Computed values

the oxygen vacancy near the interface between Al2O3 and In-terminated InAs(001) (1.1 Å into the amorphous Al2O3 from interface 2, the lower cation-terminated (001) face of InAs against Al2O3, at a site bonded to 2 Al + 1 In) was studied in HSE06 (remark: one site in one model; this method missed its lab check), where its isotropic In-115 hyperfine coupling of the atom with the most spin (charge state +1) equals 3396.5 MHz.
Within HSE06, an O vacancy near the interface of amorphous Al2O3 on bixbyite In2O3(001) (depth 7.2 Å in bixbyite In2O3 (from interface 2), 4-fold In-coordinated site) (remark: one site in one model; this method missed its lab check) is found to have an isotropic In-115 hyperfine coupling of the atom with the most spin (charge state +1) of 792.8 MHz.
Within HSE06, indium interstitial close to the amorphous HfO2/amorphous In3GaZn2O8 interface (0.7 Å into amorphous In3GaZn2O8 from interface 1, bonded to 5 O at charge +3 and to 1 Hf + 3 O + 1 Zn at charge +1) (remark: one site in one model; this method missed its lab check) is found to have an isotropic In-115 hyperfine coupling of the atom with the most spin (charge state +2) of 6772.5 MHz.
an In vacancy near the interface of pseudomorphic In0.5Ga0.5As on InP(001) (8.1 Å into the In0.5Ga0.5As from interface 1, at a site bonded to 4 As) was studied in HSE06 (remark: one site in one model; the defect moves or rebonds away from this site; this method missed its lab check), where its isotropic In-115 hyperfine coupling of the atom with the most spin (charge state +2) equals 2097.3 MHz.